ScAu2Zn2Ga (No. 164) by HSE06 (remark: doubtful: it includes the strain energy of another functional's geometry) => ΔE_f -0.44 eV/atom
(100)-oriented YSc4AlN6 surface (No. 12), d_slab = 9.5 Å by HSE06 => ionization potential 3.72 eV
Ti3Rh2In3 (No. 189), Ta-on-Ti substitution, sublattice concentration 1/9 by MACE-MPA-0 (machine-learned potential) => substitutional energy 0.80 eV
cadmium silicon phosphide (No. 122), Na-on-Cd substitution, sublattice concentration 1/8 by r2SCAN => theoretical largest gap near E_F 1.477 eV, theoretical energy gap between occupied and unoccupied states 0.000 eV [experiment: undoped CdSiP2 (I-42d): band gap 2.2 eV]